Calculated properties

Task: estimate the DFT (r2SCAN) result for nitrogen incorporated in place of oxygen in the amorphous In2O3 network (q = 0, N bound to In (2.09 Å), In (2.15 Å) and In (2.16 Å)) (remark: a learned potential made the glass).
Answer: Bader partial charge on that nitrogen -1.08 e

Q: What does DFT (r2SCAN) give for substitutional N at the O site in low-density amorphous InGaZnO4 (ρ = 4.75 g/cm³) (0 charge state, N coordinated to one Zn at 2.02 Å and two In at 2.14 and 2.17 Å) (remark: a learned potential made the glass)?
A: The Bader partial charge on that nitrogen is -1.10 e.

Task: estimate the DFT (r2SCAN) result for nitrogen incorporated in place of oxygen in the amorphous Ga2O3 network (q = 0, N bound to Ga (1.87 Å), Ga (1.88 Å) and Ga (1.99 Å)) (remark: a learned potential made the glass).
Answer: Bader partial charge on that nitrogen -1.18 e

Task: estimate the DFT (r2SCAN) result for nitrogen substituting for oxygen in amorphous indium gallium zinc oxide (In:Ga:Zn = 2:1:1) (charge q = 0, N bound to two Ga atoms at 1.91 and 1.94 Å and one In atom at 2.08 Å) (remark: a learned potential made the glass).
Answer: Bader partial charge on that nitrogen -1.14 e